Simulation summary

r²SCAN+rVV10 predicts that rock salt Al0.75Sc0.25N with P on 2.08% of the anion sites (stress-free, one quasi-random Al36Sc12PN47 cell) has an effective coordination number of P of 5.9 and a mean bond length of P of 2.272 Å.
PBEsol gives a (110) superlattice of perovskite SrTiO3 and SrHfO3 (3 and 1 cation planes in turn, stress-free, space group P21, pseudocubic axes a ≤ b, single domain at 0 K and fixed strain) (remark: the same calculation in r2SCAN+rVV10 missed its lab check; the cell is polar, so this may be a frozen ferroelectric's response; omits the quantum motion that keeps real SrTiO3 non-polar) a mean static permittivity of 89.7, a static permittivity normal to the layers of 87.4, a static permittivity along a of 125, a static permittivity along b of 104 and a static permittivity along c of 40.0.
DD-r²SCAN predicts that In on Si's site next to interstitial Ni in diamond cubic Si (space group Fd-3m) (in its lowest form at each charge) has a transition level above valence band (0/-1) of 0.59 eV, a pressure coefficient of the transition level's height above the valence band (0/-1) of -15 meV/GPa and a pressure coefficient of the transition level's depth below the conduction band (0/-1) of -2 meV/GPa.
HSE06 on r²SCAN geometries gives an O atom (bonded to 2 In and 1 Ga; 3.39 Å from the defect) at an O vacancy (charge +2; the missing O was bonded to 1 In, 1 Ga and 2 Zn; nearest metals Ga at 2.0 Å, Zn at 2.1 Å, Zn at 2.5 Å, In at 2.7 Å and Ga at 3.5 Å) in amorphous In-Ga-Zn-O (In:Ga:Zn = 1:3:2) (remark: such values missed their lab check; a learned potential made the glass; includes a lasting rearrangement of the glass; the sign means little, as η is near 1) a quadrupole coupling C_Q of ¹⁷O of 4.72 MHz.
r²SCAN+rVV10//rev-vdW-DF2 predicts that the reaction Ni(EtCp)2(g) + 28 N2O(g) → Ni(s) + 14 CO2(g) + 9 H2(g) + 28 N2(g) (remark: this method missed its lab check, putting depositions too far uphill) has an electronic reaction energy of -65.21 eV, a reaction free energy with each gas at 1 bar (200 °C) of -82.55 eV, a reaction free energy with each gas at 1 bar (300 °C) of -85.57 eV and a reaction free energy with each gas at 1 bar (400 °C) of -88.66 eV.
HSE06 on r²SCAN+rVV10 geometries gives layered hexagonal (held flat) AlN with Zn on 16.7% of the cation sites and Ti on 16.7% of the cation sites (clamped to the wurtzite phase's (0001) plane at -2% biaxial strain, one quasi-random Al32Zn8Ti8N48 cell) (remark: not checked against measurements) an energy relative to the wurtzite film of 481.4 meV per formula unit.
r²SCAN+rVV10 gives the reaction Si-O + NH3 → Si-NH2 + H-O of one molecule with one Si-O bond in SiOₓ (amorphous, x = 1.5, cell formula Si44O66) (at one 1.63 Å bond picked for a low transition state, with the attacked Si bonded to 3 O and 1 Si, and the leaving O to 2 Si at an angle of 157° to the bond) (remark: the glass is a bond-switching model; the highest of 2 saddles; a higher saddle may lie on the way) a zero-point correction to the transition-state energy (relative to the free gas and the empty glass) of 0.10 eV.
PBEsol predicts that a 3-atom Bi cluster on bare Ge(100), with buckled dimers (p(2×2)) (lowest form found, unreacted with the surface) (remark: the same calculation in r2SCAN+rVV10 missed its lab check; may include a change of the surface itself) has a binding energy per atom against isolated adatoms (positive if bound) of 0.42 eV, an energy to detach one atom as an isolated adatom of -0.02 eV and a binding energy per atom against free atoms (positive if bound) of 3.04 eV.
G₀W₀@r²SCAN + r²SCAN relaxation energies predicts that the Pt interstitial (Pt_{i}) in ordered Hf0.5Zr0.5O2 (space group Cmmm) (remark: a lower state may be missing; spin-orbit coupling matters here, and is left out; less sure for a partly filled d or f shell; the carriers may be the host's own; a charge may not be stable; the host's gap may be too narrow; not converged with the cell's size; not checked against measurements) has a transition level above valence band (-2/-4) of 5.16 eV.
r²SCAN gives Ta at the Σ13 (510)[001] symmetric tilt grain boundary in fcc Cu (substituting on the most compressed Cu site, one solute atom per 0.98 nm²) (remark: this method missed its lab check) a segregation energy from a substitutional site in bulk Cu (negative if bound) of 0.75 eV.
HSE06 on r²SCAN geometries gives an In atom (with a share of the trapped electrons; neighbours O at 2.22, 2.31, 2.32 and 2.45 Å; nearest metal In at 2.84 Å; 3.53 Å from the defect) at interstitial H (charge -1; as a hydroxyl; nearest metals Zn at 2.7 Å, In at 2.7 Å, In at 3.1 Å, Zn at 3.2 Å and Ga at 3.3 Å) in amorphous In-Ga-Zn-O (In:Ga:Zn = 1:4:1) (remark: such values missed their lab check, which had only other elements; a learned potential made the glass; metals trap two of the electrons, and in HSE06 such forms are almost never as stable as charge +1) a quadrupole coupling C_Q of ¹¹⁵In of -346 MHz and a field-gradient asymmetry η of 0.53.
DD-r²SCAN predicts that Cl on Te's site next to interstitial H in ZnTe (space group F-43m) (in its lowest form at each charge) (remark: the pair may not be bound; not checked against measurements) has a relaxation volume (charge +2, Fermi level at the valence band top) of 27.1 Å³, a relaxation volume (charge +2, Fermi level at the conduction band bottom) of 60.9 Å³, a slope of the formation energy with tensile biaxial strain in the (001) plane (charge +2, Fermi level at the valence band top, minimum over orientations) of -80 meV/%, a slope of the formation energy with tensile biaxial strain in the (001) plane (charge +2, Fermi level at the valence band top, maximum over orientations) of -76 meV/%, a slope of the formation energy with tensile strain under uniaxial stress along [110] (charge +2, Fermi level at the valence band top, minimum over orientations) of -47 meV/% and a slope of the formation energy with tensile strain under uniaxial stress along [110] (charge +2, Fermi level at the valence band top, maximum over orientations) of -32 meV/%.
PBEsol gives amorphous Ta60Al15N25 (melt-quenched) (remark: a learned potential made the glass) a shortest distance from Al to the nearest Al of 2.47 Å, a shortest distance from Al to the nearest N of 1.82 Å, a shortest distance from Al to the nearest Ta of 2.54 Å, a shortest distance from N to the nearest N of 2.49 Å, a shortest distance from N to the nearest Ta of 1.97 Å and a shortest distance from Ta to the nearest Ta of 2.55 Å.
rev-vdW-DF2 predicts that an ordered monolayer of the phosphonic acid C18H39O3P (R-PO(OH)2 → RPO3* + H2, R = octadecyl) on bare Ta(110) (3.72 molecules per nm², 2 per cell) (remark: this kind of calculation missed its lab check) has a monolayer thickness (from the uncoated surface's top atom to the molecules', not counting H) of 18.0 Å.
r²SCAN-D4/SMD//B3LYP-D4 with no outer waters gives the aqueous conversion of [Co(C2H7O7P2)(H2O)4]²⁺ (octahedral, singlet, ligand bound by 2 phosphoryl O, protonated at alcohol O and phosphoryl O ×3) to [Co(C2H7O7P2)(H2O)5]²⁺ (octahedral, quintet, ligand bound by 1 phosphoryl O, protonated at phosphoryl O ×4) (balanced by liquid water; ligand, in any protonation state: 1-hydroxyethane-1,1-diphosphonate) (remark: not checked against measurements) a standard Gibbs energy change at 25 °C of 70.3 kJ/mol.
r²SCAN+rVV10 gives a Ba substitutional on Hf (BaHf) in CdI2-type HfS2 (remark: a lower state may be missing) a unpaired electrons (charge -1) of 1, a unpaired electrons (charge -2) of 0.0 and a local moment on the Ba atom (charge -1, in its PAW sphere) of 0.03 μB.